First-principles data

Within transition-state theory on ωB97M(2)//PBE0-D3(BJ), the gas-phase reaction Ir(C5Me5)(chd) + NH3 → Ir(NH2)(chd) + C5Me5H (chd: 1,3-cyclohexadiene) (remark: not checked against measurements; the saddle lies below the separated products; the barrier from the reactants' complex may be much higher) is found to have a log10 of the pseudo-first-order rate constant in s⁻¹ at 100 Pa of co-reactant and 200 °C of -19.1, a log10 of the pseudo-first-order rate constant in s⁻¹ at 100 Pa of co-reactant and 300 °C of -15.4 and a log10 of the pseudo-first-order rate constant in s⁻¹ at 100 Pa of co-reactant and 400 °C of -12.9.

Within transition-state theory on ωB97M-V, the gas-phase reaction WBr6 + H2 → WHBr5 + HBr (remark: not checked against measurements) is found to have a log10 of the pseudo-first-order rate constant in s⁻¹ at 100 Pa of co-reactant and 200 °C of -5.3, a log10 of the pseudo-first-order rate constant in s⁻¹ at 100 Pa of co-reactant and 300 °C of -3.6 and a log10 of the pseudo-first-order rate constant in s⁻¹ at 100 Pa of co-reactant and 400 °C of -2.4.

Within transition-state theory on PBE0-D3(BJ), the gas-phase reaction RuCp2 + H2 → RuCpH + CpH (remark: not checked against measurements; the saddle lies below the separated products; oxidative addition wasn't searched) is found to have a log10 of the pseudo-first-order rate constant in s⁻¹ at 100 Pa of co-reactant and 200 °C of -27.5, a log10 of the pseudo-first-order rate constant in s⁻¹ at 100 Pa of co-reactant and 300 °C of -20.7 and a log10 of the pseudo-first-order rate constant in s⁻¹ at 100 Pa of co-reactant and 400 °C of -16.0.

Within transition-state theory on r²SCAN-D4//PBE0-D3(BJ), the gas-phase reaction TaEt5 + NH3 → TaEt4(NH2) + C2H6 (remark: not checked against measurements; the barrier from the reactants' complex may be much higher) is found to have a log10 of the pseudo-first-order rate constant in s⁻¹ at 100 Pa of co-reactant and 200 °C of -1.2, a log10 of the pseudo-first-order rate constant in s⁻¹ at 100 Pa of co-reactant and 300 °C of -0.6 and a log10 of the pseudo-first-order rate constant in s⁻¹ at 100 Pa of co-reactant and 400 °C of -0.1.

the gas-phase reaction Rh(hfac)(C2H4)2 + H2 → RhH(C2H4)2 + Hhfac (hfac: hexafluoroacetylacetonato) was studied in transition-state theory on PBE0-D3(BJ) (remark: not checked against measurements; the saddle lies below the separated products; oxidative addition wasn't searched), where its log10 of the pseudo-first-order rate constant in s⁻¹ at 100 Pa of co-reactant and 200 °C equals -6.1, its log10 of the pseudo-first-order rate constant in s⁻¹ at 100 Pa of co-reactant and 300 °C equals -4.2 and its log10 of the pseudo-first-order rate constant in s⁻¹ at 100 Pa of co-reactant and 400 °C equals -2.9.

the gas-phase reaction WCl5 + NH3 → WCl4(NH2) + HCl was studied in transition-state theory on r²SCAN-D4//PBE0-D3(BJ) (remark: not checked against measurements; spin-orbit coupling is treated only roughly; the barrier from the reactants' complex may be much higher), where its log10 of the pseudo-first-order rate constant in s⁻¹ at 100 Pa of co-reactant and 200 °C equals 1.1, its log10 of the pseudo-first-order rate constant in s⁻¹ at 100 Pa of co-reactant and 300 °C equals 1.4 and its log10 of the pseudo-first-order rate constant in s⁻¹ at 100 Pa of co-reactant and 400 °C equals 1.6.

Within transition-state theory on PBE0-D3(BJ), the gas-phase reaction Ir(acac)(CO)2 + H2 → IrH(CO)2 + Hacac (acac: acetylacetonato) (remark: not checked against measurements; the saddle lies below the separated products; oxidative addition wasn't searched) is found to have a log10 of the pseudo-first-order rate constant in s⁻¹ at 100 Pa of co-reactant and 200 °C of -8.8, a log10 of the pseudo-first-order rate constant in s⁻¹ at 100 Pa of co-reactant and 300 °C of -6.4 and a log10 of the pseudo-first-order rate constant in s⁻¹ at 100 Pa of co-reactant and 400 °C of -4.8.

Within transition-state theory on r²SCAN-D4//PBE0-D3(BJ), the gas-phase reaction Ga(OtBu)3 + H2S → Ga(OtBu)2(SH) + tBuOH (remark: not checked against measurements; the saddle lies below the separated products; the reactants first form a complex; the barrier from the reactants' complex may be much higher) is found to have a log10 of the pseudo-first-order rate constant in s⁻¹ at 100 Pa of co-reactant and 200 °C of 5.8, a log10 of the pseudo-first-order rate constant in s⁻¹ at 100 Pa of co-reactant and 300 °C of 5.1 and a log10 of the pseudo-first-order rate constant in s⁻¹ at 100 Pa of co-reactant and 400 °C of 4.7.

the gas-phase reaction TiBr4 + H2S → TiBr3(SH) + HBr was studied in transition-state theory on r²SCAN-D4//PBE0-D3(BJ) (remark: not checked against measurements; the barrier from the reactants' complex may be much higher), where its log10 of the pseudo-first-order rate constant in s⁻¹ at 100 Pa of co-reactant and 200 °C equals -5.0, its log10 of the pseudo-first-order rate constant in s⁻¹ at 100 Pa of co-reactant and 300 °C equals -3.5 and its log10 of the pseudo-first-order rate constant in s⁻¹ at 100 Pa of co-reactant and 400 °C equals -2.5.

the gas-phase reaction Ti(OiPr)4 + H2O → Ti(OH)(OiPr)3 + iPrOH was studied in transition-state theory on ωB97M-V//PBE0-D3(BJ) (remark: not checked against measurements; the saddle lies below the separated products; the barrier from the reactants' complex may be much higher), where its log10 of the pseudo-first-order rate constant in s⁻¹ at 100 Pa of co-reactant and 200 °C equals 0.4, its log10 of the pseudo-first-order rate constant in s⁻¹ at 100 Pa of co-reactant and 300 °C equals 0.7 and its log10 of the pseudo-first-order rate constant in s⁻¹ at 100 Pa of co-reactant and 400 °C equals 1.0.

the gas-phase reaction VF4 + H2O → VF3(OH) + HF was studied in transition-state theory on PBE0-D3(BJ) (remark: not checked against measurements; the saddle lies below the separated products; the barrier from the reactants' complex may be much higher), where its log10 of the pseudo-first-order rate constant in s⁻¹ at 100 Pa of co-reactant and 200 °C equals 0.1, its log10 of the pseudo-first-order rate constant in s⁻¹ at 100 Pa of co-reactant and 300 °C equals 0.6 and its log10 of the pseudo-first-order rate constant in s⁻¹ at 100 Pa of co-reactant and 400 °C equals 0.9.

the gas-phase reaction HfH4 + NH3 → HfH3(NH2) + H2 was studied in transition-state theory on ωB97M(2)//PBE0-D3(BJ) (remark: not checked against measurements; the reactants first form a complex; the barrier from the reactants' complex may be much higher), where its log10 of the pseudo-first-order rate constant in s⁻¹ at 100 Pa of co-reactant and 200 °C equals 6.4, its log10 of the pseudo-first-order rate constant in s⁻¹ at 100 Pa of co-reactant and 300 °C equals 6.0 and its log10 of the pseudo-first-order rate constant in s⁻¹ at 100 Pa of co-reactant and 400 °C equals 5.8.

Within transition-state theory on PBE0-D3(BJ), the gas-phase reaction Sr(C5Me5)2 + NH3 → Sr(C5Me5)(NH2) + C5Me5H (remark: not checked against measurements; the saddle lies below the separated products; the barrier from the reactants' complex may be much higher) is found to have a log10 of the pseudo-first-order rate constant in s⁻¹ at 100 Pa of co-reactant and 200 °C of -5.0, a log10 of the pseudo-first-order rate constant in s⁻¹ at 100 Pa of co-reactant and 300 °C of -3.1 and a log10 of the pseudo-first-order rate constant in s⁻¹ at 100 Pa of co-reactant and 400 °C of -2.3.

the gas-phase reaction SiMe2(NMe2)2 + HF → SiMeF(NMe2)2 + CH4 was studied in transition-state theory on ωB97M-V//PBE0-D3(BJ) (remark: not checked against measurements; the barrier from the reactants' complex may be much higher), where its log10 of the pseudo-first-order rate constant in s⁻¹ at 100 Pa of co-reactant and 200 °C equals -12.6, its log10 of the pseudo-first-order rate constant in s⁻¹ at 100 Pa of co-reactant and 300 °C equals -10.0 and its log10 of the pseudo-first-order rate constant in s⁻¹ at 100 Pa of co-reactant and 400 °C equals -8.2.

Within transition-state theory on PBE0-D3(BJ), the gas-phase reaction SiH2Br2 + NH3 → SiHBr2(NH2) + H2 (remark: not checked against measurements; the barrier from the reactants' complex may be much higher) is found to have a log10 of the pseudo-first-order rate constant in s⁻¹ at 100 Pa of co-reactant and 200 °C of -11.7, a log10 of the pseudo-first-order rate constant in s⁻¹ at 100 Pa of co-reactant and 300 °C of -9.1 and a log10 of the pseudo-first-order rate constant in s⁻¹ at 100 Pa of co-reactant and 400 °C of -7.3.

the gas-phase reaction TaI5 + H2 → TaHI4 + HI was studied in transition-state theory on r²SCAN-D4//PBE0-D3(BJ) (remark: not checked against measurements; the saddle lies below the separated products), where its log10 of the pseudo-first-order rate constant in s⁻¹ at 100 Pa of co-reactant and 200 °C equals -5.5, its log10 of the pseudo-first-order rate constant in s⁻¹ at 100 Pa of co-reactant and 300 °C equals -3.9 and its log10 of the pseudo-first-order rate constant in s⁻¹ at 100 Pa of co-reactant and 400 °C equals -2.8.